Computed values

Calculations on the N primary knock-on atom (PKA) in GaN in P63mc (wurtzite phase, 20.6 eV PKA bonded to 4 Ga, 192 atoms, T = 0 K, launched ~3° off [10-10] and 59° off the vector to a bonded neighbor, aimed to miss the Ga atom 3.7 Å ahead by 0.5 Å, one MD run) with r2SCAN (remark: not checked against measurements) yield an energy stored in the relaxed damage of 8.15 eV. With PBEsol on r2SCAN geometries, we obtain for the N primary knock-on atom (PKA) in Si2N2O (sinoite-type, a > b > c, coordinated by 3 Si, 200-atom cell, T = 0 K, initial velocity along [0.24 -0.08 -1], 35° from a bond vector toward a neighbor, aimed to miss the Si atom 1.4 Å ahead by 1.0 Å, one run at a recoil energy of 20.6 eV) (remark: not checked against measurements) an energy stored in the relaxed damage of 2.17 eV. With RPBE on r2SCAN geometries, we obtain for the Sb primary knock-on atom (PKA) in GaSb in F-43m (single 11.9 eV recoil along [0.32 -0.48 1] in a 144-atom cell at 0 K, 4-fold Ga coordination, launched 26° from the vector to a bonded neighbour, initial line of flight passing 1.2 Å from the Ga atom 2.4 Å ahead) (remark: not checked against measurements) an energy stored in the relaxed damage of 3.14 eV. With r2SCAN, we obtain for the In primary knock-on atom (PKA) in ordered In0.5Ga0.5As (CuAu-ordered zinc blende, PKA bonded to 4 As, 144-atom supercell, 0 K, recoil along [0.59 -0.24 1], 47° from the nearest bond direction, impact parameter 1.1 Å to the As atom 4.7 Å ahead, single trajectory at E_PKA = 13.1 eV) (remark: not checked against measurements) an energy stored in the relaxed damage of 3.86 eV.